First-principles data

Al1 C2 Nb2 Ti1 in P6$_{3}$/mmc, No. 194
functional: DFT-PBEsol
ΔE$_{f}$: -0.7 eV/atom

Ag2 P2 Sn1 in P$\bar{3}$m1, No. 164
functional: DFT-HSE06
remark: doubtful: it includes the strain energy of another functional's geometry
ΔE$_{f}$: 0.2 eV/atom

BaCa3Te4 in Cmmm
functional: BLYP
ΔE$_{f}$: -1.9 eV/atom

LiCuBi2O2S2 in P-4m2
functional: rev-vdW-DF2
ΔE$_{f}$: -1.1 eV/atom

Fe1 Ga2 Ti2 in P4/mbm, No. 127
functional: MS-PBEl
ΔE$_{f}$: -0.4 eV/atom

MnMoFe2As4 in Pm
functional: DFT-HSE06
ΔE$_{f}$: -0.2 eV/atom

Bi4 Co1 P4 Rh3 in P1, No. 1
functional: DFT-PBEsol
ΔE$_{f}$: -0.4 eV/atom

Ir1 Mn1 Ru1 Ti1 in P$\bar{4}$3m, No. 215
functional: DFT-r2SCAN
ΔE$_{f}$: -0.6 eV/atom

Cs2 I6 In1 La1 in P4/mmm, No. 123
functional: DFT-r2SCAN
ΔE$_{f}$: -1.6 eV/atom

B3 N1 in Cmmm, No. 65
functional: optPBE-vdW
ΔE$_{f}$: 0.5 eV/atom

Ca4 O10 Ti3 in I4/mmm, No. 139
functional: DFT-PBEsol
ΔE$_{f}$: -3.2 eV/atom
expt.: Ca4 O10 Ti3 (Pbca): formation enthalpy -5664.7 kJ/mol (298 K)

O6 Ti1 W2 in P$\bar{6}$m2, No. 187
functional: DFT-HSE06
remark: doubtful: it includes the strain energy of another functional's geometry
ΔE$_{f}$: -2.1 eV/atom

Gd4 P1 Sn1 Te2 in P2/m, No. 10
functional: SevenNet-0 (machine-learned potential)
ΔE$_{f}$: -1.4 eV/atom

C3 Nb4 Zr1 in P6$_{3}$/mmc, No. 194
functional: MACE-MPA-0 (machine-learned potential)
ΔE$_{f}$: -0.5 eV/atom

Al4 As4 Ga1 In1 P2 in Cm, No. 8
functional: DFT (LDA)
ΔE$_{f}$: -0.4 eV/atom

Ba2 Se2 Te1 in I4/mmm, No. 139
functional: RPA@r2SCAN
ΔE$_{f}$: -1.9 eV/atom